{"formula": "a-InGaZnO₄ with OH coverage of 6.9 nm⁻²", "case": "surface O atom (bonded to Zn and Ga, and to Ga of the adsorbate; 0.6 Å below the adsorbate-free surface's top heavy atom) beside the adsorbed product of the step O-GaMe2* + H2O → O-GaMe(OH)* + CH4 (earlier: GaMe3 binds at O-H and loses Me as CH4), surface coverage 0.86 nm⁻²", "xc": "r2SCAN+rVV10", "remark": "one small patch, and a learned potential made the glass; the surface is metastable, as it has a lower form; the product may have lower forms", "O–Zn bond length [Å]": 1.88, "O–Ga bond length [Å]": 1.96, "O(surface)-Ga(adsorbate) bond distance [Å]": 1.84}